DFT results

r2SCAN gives the (101) surface of NaCu2AsSe4 (I-42m) a surface energy γ of 0.22 J/m².
Boltzmann equation in r2SCAN+U predicts that Cu2 O5 Sr3 (Immm) (remark: without scattering by spins) has a ratio of maximum to minimum directional lattice thermal conductivity at room temperature from the Boltzmann transport equation with r2SCAN+U of 1.51, a lowest directional κ_L at room temperature (r2SCAN+U, phonon BTE) of 6.19 W m⁻¹ K⁻¹ and an average lattice thermal conductivity at room temperature (r2SCAN+U) of 7.40 W m⁻¹ K⁻¹.
r2SCAN predicts that BaFe2N2 (Cmmm) has a net magnetization of 0.00 μB/atom.
r2SCAN gives Co1 Ni3 P8 (R-3) a ρ_calc of 5.00 g/cc, an energy relative to competing phases of 56 meV/atom, a cohesive energy per atom of 4.23 eV atom⁻¹ and a DOS at E_F of 0.29 per eV per atom.